First-principles data

Rh3Zn (P63/mmc) (on the lattice of Cu3Zn) was studied in r2SCAN+SOC, where its density of states N(E) averaged over approximately EF ± 0.2 eV equals 0.947 states/eV per atom.
Sc3Sb2Se (P-3m1) was studied in WC, where its density of states N(E) averaged over approximately EF ± 0.2 eV equals 0.381 states/eV per atom.
Zr3Rh2AuAl3 (P-62m) was studied in vdW-DF-cx (remark: doubtful: the average over energy may be far from the value at the Fermi level itself, and can even change the other way), where its density of states N(E) averaged over approximately EF ± 0.2 eV equals 0.381 states/eV per atom.
V3MoSi2Ge2 (Pmm2) was studied in SCAN+rVV10, where its density of states N(E) averaged over approximately EF ± 0.2 eV equals 0.602 states/eV per atom.
Ta2Se3 (P2_1/m) ((100) in-plane biaxial strain of -1.2%) was studied in r2SCAN+SOC, where its density of states N(E) averaged over approximately EF ± 0.2 eV equals 0.354 states/eV per atom.
Y2CuPd (Fm-3m) was studied in WC, where its density of states N(E) averaged over approximately EF ± 0.2 eV equals 0.701 states/eV per atom and its mean Fermi velocity ⟨vF⟩ equals 5.185 10⁵ m/s.
TiVW2 (F-43m) was studied in PBEsol, where its density of states N(E) averaged over approximately EF ± 0.2 eV equals 1.280 states/eV per atom, its mean Fermi velocity ⟨vF⟩ equals 4.538 10⁵ m/s, its Voigt–Reuss–Hill shear modulus equals 76.11 GPa, its E_VRH equals 205.8 GPa, its elastic constant C11 equals 348.1 GPa and its elastic constant C12 equals 172.6 GPa.
Within LDA (VWN), Pt2Cu3 (R-3m) is found to have a density of states N(E) averaged over approximately EF ± 0.2 eV of 0.368 states/eV per atom.
Within HSE06, AuSbAs2 (I-42d) is found to have a density of states N(E) averaged over approximately EF ± 0.2 eV of 0.090 states/eV per atom.
Zr2MoAu (P4/mmm) was studied in PBEsol, where its density of states N(E) averaged over approximately EF ± 0.2 eV equals 0.788 states/eV per atom, its mean Fermi velocity ⟨vF⟩ equals 3.974 10⁵ m/s, its Voigt–Reuss–Hill shear modulus equals 40.19 GPa, its E_VRH equals 111.0 GPa, its elastic constant C11 equals 231.6 GPa and its elastic constant C12 equals 131.4 GPa.
LuAgZn2 (Fm-3m) was studied in WC, where its density of states N(E) averaged over approximately EF ± 0.2 eV equals 0.356 states/eV per atom and its mean Fermi velocity ⟨vF⟩ equals 7.066 10⁵ m/s.
hcp Cd (P63/mmc) was studied in LDA (remark: doubtful: it relaxed to a cell whose proportions differ from the given one's by over 8%), where its density of states N(E) averaged over approximately EF ± 0.2 eV equals 0.254 states/eV per atom, its mean Fermi velocity ⟨vF⟩ equals 12.30 10⁵ m/s, its direction-averaged Drude plasma frequency equals 8.120 eV, its basal-plane Drude plasma energy ħω_p equals 7.512 eV, its Drude plasma frequency for light polarized along c equals 9.216 eV and its orientationally averaged ρλ figure of merit equals 11.00 10⁻¹⁶ Ω m².
Within r2SCAN+SOC, VAu (P4/nmm) is found to have a density of states N(E) averaged over approximately EF ± 0.2 eV of 0.616 states/eV per atom, a highest spin moment of any atom of 0.815 Bohr magnetons and a largest magnitude of the atomic orbital moment μL of 0.002 Bohr magnetons.
Cu6Ga2N (Fm-3m) was studied in r2SCAN-L (remark: doubtful), where its density of states N(E) averaged over approximately EF ± 0.2 eV equals 0.403 states/eV per atom.
Y2CoZnC (P4/mmm) was studied in rSCAN, where its density of states N(E) averaged over approximately EF ± 0.2 eV equals 0.563 states/eV per atom.
In3Al (Cmmm) was studied in PBEsol, where its density of states N(E) averaged over approximately EF ± 0.2 eV equals 0.442 states/eV per atom, its direction-averaged Drude plasma frequency equals 11.06 eV and its orientationally averaged ρλ figure of merit equals 6.416 10⁻¹⁶ Ω m².
BaRhZn2 (R-3m) was studied in r2SCAN+SOC, where its density of states N(E) averaged over approximately EF ± 0.2 eV equals 0.482 states/eV per atom.
MgRuSn (Pmmm) (using the MgRuGa cell parameters) was studied in r²SCAN, where its density of states N(E) averaged over approximately EF ± 0.2 eV equals 0.364 states/eV per atom and its mean Fermi velocity ⟨vF⟩ equals 8.092 10⁵ m/s.
Within r²SCAN, ZrAl2 (P6/mmm) (-3% uniaxial strain parallel to [1-100]) is found to have a density of states N(E) averaged over approximately EF ± 0.2 eV of 0.344 states/eV per atom, a mean Fermi velocity ⟨vF⟩ of 6.944 10⁵ m/s and a longitudinal stress in uniaxial tension (+) or compression (−) of -6.390 GPa.
LuTiAl6 (P-6m2) was studied in MS1, where its density of states N(E) averaged over approximately EF ± 0.2 eV equals 0.421 states/eV per atom.
Within HSE06, AgF2 (P21/c) (+1% biaxial strain in the (001) plane, other dimensions held) is found to have a density of states N(E) averaged over approximately EF ± 0.2 eV of 0.402 states/eV per atom, a total energy per atom referenced to zero strain of 0.844 meV atom⁻¹ and a mean biaxial stress (tension positive) of 0.750 GPa.
Pd7Cu (Fm-3m) was studied in PBEsol, where its density of states N(E) averaged over approximately EF ± 0.2 eV equals 1.498 states/eV per atom, its Voigt–Reuss–Hill shear modulus equals 58.49 GPa, its E_VRH equals 159.9 GPa, its elastic constant C11 equals 246.8 GPa, its elastic constant C12 equals 177.2 GPa and its elastic constant C44 equals 82.88 GPa.
Pd2Si3 (P6_3/mmc) (using the Ni2Si3 cell parameters) was studied in OFR2, where its density of states N(E) averaged over approximately EF ± 0.2 eV equals 0.213 states/eV per atom.
CaCu2Sn2 (C2/m) was studied in PBEsol, where its density of states N(E) averaged over approximately EF ± 0.2 eV equals 0.365 states/eV per atom.